Computed values

[RPBE//r2SCAN+rVV10] hydrogen-passivated silicon (001) 2×1 surface having SB steps without rebonded edge atoms, reaction SiCl2(g) + H* → SiHCl2* (insertion in a surface bond) at a surface Si atom at a step's edge, cell cross-section 4.73 nm² parallel to the surface (remark: not checked against measurements): activation barrier (from the adsorbed state) = 0.84 eV, transition-state energy (relative to the separated reactants) = 1.04 eV, reverse barrier = 1.72 eV, overall barrier (largest rise from any state to a later one) = 1.04 eV
[DD-r2SCAN] GaInO₄Zn [P2/m, no. 10], pair made of an oxygen interstitial and the hydrogen interstitial, ordered cation sublattice, most stable configuration taken separately for each charge state (remark: the pair may not be bound; the supercell may bias an open shell's anisotropy; not checked against measurements): slope of the formation energy with tensile biaxial strain in the (001) plane (charge +2, Fermi level at the valence band top) = 153 meV/%, slope of the formation energy with tensile strain under uniaxial stress along [100] (charge +2, Fermi level at the valence band top) = 22 meV/%
[transition-state theory on optB88-vdW//r2SCAN+rVV10] clean W(110), reaction Hf(MeCp)2Me(OMe) → Hf(MeCp)2(OMe)* + Me* (Hf(MeCp)2Me(OMe) = methoxo(methyl)bis(methylcyclopentadienyl)hafnium) at a full inhibitor layer of butanal (bound by butanal → C4H7O* + ½ H2; 4.0 per nm²), at a gas pressure of 10 Pa, in a 1.48 nm² simulation cell (remark: not checked against measurements; an unconfirmed saddle; with estimated vibrations): log10 of the rate constant of the reaction from the adsorbed state in s⁻¹ (250 °C) = -16.4
[ωB97M-V//ωB97X-D3(BJ)] gaseous Co(MeCp)(CO), name: carbonyl(methylcyclopentadienyl)cobalt: ground-state spin multiplicity = 3